Calculated properties

Crystal & Theory & Remark & Reaction energy (each species adsorbed separately) [eV] \\
\hline
surface decomposition of CH$_3$OH* to CH$_2$OH* + H* on the Si termination of tetragonal-phase WSi$_2$(112) & optB88-vdW//rev-vdW-DF2 & not checked against measurements & -0.47 \\